DFT results

Formula, Space group, Case, Theory, Remark, Result
Ag4TeO4S, P2_13, "I_S, 1 in every 4 substituted", HSE, -, computed gap between filled and empty levels 0.857 eV; net spin moment of the cell 1 μB; largest spin moment on one atom 0.287 μB
PtCo7, Fm-3m, "Cu_Co (next to 12 Co), 1 in every 28 substituted", MS-PBEl, -, density of states within about 0.4 eV of the Fermi level 0.737 states/eV per atom; spin polarisation near the Fermi level -58.79 %; net spin moment of the cell 51.1 μB; largest spin moment on one atom 1.892 μB
Al2Pt5Y, I4/mmm, -, GGA-PBEsol, -, volume 15.5 Å³/atom
Au2Nb, P6/mmm, "Si_Au, 1 in every 18 substituted", HSE, doubtful, substitution energy 0.63 eV
PdPt4Co, P4/mmm, -, PET-OMat-S (machine-learned potential), -, volume 14.8 Å³/atom
BeMg3Ge4P8, C2, -, HSE, -, density 3.091 g/cm³; mean distance to the nearest neighbour 2.328 Å; lattice constant a 7.873 Å; lattice constant b 10.72 Å; lattice constant c 7.894 Å; β of the conventional cell 90.10 °
Al5AuPtLa, Imm2, -, r²SCAN, -, lattice constant a 4.159 Å; lattice constant b 7.301 Å; lattice constant c 9.961 Å; density 7.311 g/cm³; mean distance to the nearest neighbour 2.579 Å; shortest distance between two atoms 2.397 Å
PdV5Nb3, Imm2, -, r²SCAN, -, mean distance from V to its 8 nearest neighbours 2.671 Å
1T'-tantalum(IV) telluride, C2/m, "I_Te (site 2 of 3), 1 in every 18 substituted", rVV10, "doubtful: the cells may differ in a second way, such as a distortion that only some of them made, so their differences needn't come from the stated change", substitution energy -0.57 eV
YSiTe3, P-31m, "sheet, 1 layer", rVV10, -, mean electron mass 0.39 m_e
VTiO3 (1 1 0), P2_1/m, 9.8 Å slab, r²SCAN, "doubtful: the cells may be in different spin or electronic states, so their differences needn't come from the stated change", surface energy 0.93 J/m2
Al2SrSe2Te2, Cccm, -, r²SCAN, -, lattice constant a 6.517 Å; lattice constant b 11.63 Å; lattice constant c 11.39 Å
Nb2TaSc3C6 (0 1 0), C2/m, 14.3 Å slab, vdW-DF2, -, density of states within about 0.2 eV of the Fermi level 0.261 states/eV per atom
Ir5Sn7, I4mm, -, vdW-DF, -, density of states within about 0.4 eV of the Fermi level 0.396 states/eV per atom
Ca2AlTaO6, P21/c, -, SevenNet-l3i5 (machine-learned potential), -, bulk modulus 178 GPa
Sr3BaPo4, Pm-3m, -, PBEsol+D3, -, mean electron mass 0.27 m_e
SnTi3 (1 0 0), I4/mmm, 4.0 Å slab, PET-OMAD-S (machine-learned potential), -, surface energy 1.64 J/m2
Ti2CaO4, Cmcm, "Sc_Ca, 1 in every 6 substituted", GGA-PBEsol, -, density of states within about 0.4 eV of the Fermi level 0.447 states/eV per atom
W4Ta3N7, P-6m2, -, HSE, -, elastic constant C33 802.1 GPa; elastic constant C44 175.5 GPa; Poisson's ratio (Hill average) 0.267
MnFeNi6, P4/mmm, "neutral Ni vacancy (next to 4 Fe and 8 Ni), 32-atom cell", GGA-PBEsol, -, density of states within about 0.4 eV of the Fermi level 0.907 states/eV per atom; spin polarisation near the Fermi level -12.89 %; net spin moment of the cell 38.2 μB; largest spin moment on one atom 3.210 μB
rock-salt LaS, Fm-3m, "neutral S vacancy, 32-atom cell, S-rich", r2SCAN+SOC, doubtful: it includes the strain energy of another functional's geometry, defect formation energy 5.28 eV
Ti4CO3, Pm-3m, -, GGA-PBEsol, -, volume 9.6 Å³/atom
Li2TaNbO6, P4mm, "Ti substituting for Nb, 1 in 4", r2SCANh, "doubtful: a hybrid seldom loses a moment, so this one has probably kept a false state from its start", computed widest gap near the Fermi level 3.053 eV; computed gap between filled and empty levels 0.000 eV; net spin moment of the cell 0.000 μB; largest spin moment on one atom 0.001 μB
AlB2-type yttrium disilicide, -, "As_Si, 1 in every 24 substituted", r²SCAN, -, lattice constant a 4.091 Å; lattice constant c 3.982 Å; mean distance from the doped site to its 3 nearest neighbours 2.508 Å; change in volume per atom 0.888 %
Pb7MgSeS7, Cm, -, PET-OMAD-S (machine-learned potential), -, bulk modulus 51 GPa
La3Co7Ga2, C2/m, "Hg substituting for Ga, 1 in 6", GGA-PBEsol, -, lattice constant a 9.011 Å; lattice constant b 5.203 Å; lattice constant c 8.357 Å; mean distance from the doped site to its 6 nearest neighbours 2.568 Å; change in volume per atom 1.300 %
NbZr3HfN5, I4mm, -, HSE, doubtful, density of states within about 0.4 eV of the Fermi level 0.296 states/eV per atom
Sc2SbS, R-3m, "Te substituting for S, 1 in 7", r2SCAN-L, -, density of states within about 0.4 eV of the Fermi level 0.468 states/eV per atom
AlZn2Ag4, Cmmm, "In_Al, 1 in every 4 substituted", r²SCAN, -, lattice constant a 6.928 Å; lattice constant b 8.343 Å; lattice constant c 4.180 Å; mean distance from the doped site to its 12 nearest neighbours 2.871 Å; change in volume per atom 1.759 %
SnCd4GeO8, F-43m, "V_Sn⁰, supercell of 56 atoms", r²SCAN, "doubtful: the run may have ended in a false, metastable or unconverged electronic or spin state", computed widest gap near the Fermi level 0.605 eV; computed gap between filled and empty levels 0.000 eV
AlIn3NP3, R3m, "V_Al⁰ (site 2 of 2), supercell of 48 atoms", r²SCAN, -, computed gap between filled and empty levels 0.000 eV
Ge2Si5C5Sn2, R3m, "Cu_i⁰, supercell of 42 atoms", r2SCAN+SOC, -, density of states within about 0.4 eV of the Fermi level 0.105 states/eV per atom